We ran one-shot HSE06 on r2SCAN+rVV10 orbitals and geometries on a free-standing HfO2 slab (parent phase: antipolar orthorhombic Pbca, orientation: (001), cation layers: 6) (bare slab with 2 Y replacing Hf in the second cation layer and 1 oxygen vacancy per 52 Å² in-plane cell, indices in the 10.0 × 5.2 × 5.0 Å basis) (remark: the same calculation in r2SCAN+rVV10 missed its lab check; includes a lasting rearrangement of the host; includes a move of the O vacancy to the surface; includes a rearrangement of a face with the dopants in the middle) and found that its Y segregation energy relative to the slab centre (negative if favourable) is -0.380 eV per Y.
We ran PBEsol on r2SCAN+rVV10 geometries on a free-standing ZrO2 slab (parent phase: antipolar orthorhombic Pbca, orientation: (001), cation layers: 6) (bare slab with 2 Y replacing Zr in the second cation layer and 1 oxygen vacancy per 53 Å² in-plane cell, indices in the 10.1 × 5.3 × 5.1 Å basis) (remark: the same calculation in r2SCAN+rVV10 missed its lab check; the doped film is only metastable with the dopants in the middle; includes a rearrangement of a face with the dopants in the middle) and found that its Y segregation energy relative to the slab centre (negative if favourable) is -0.537 eV per Y.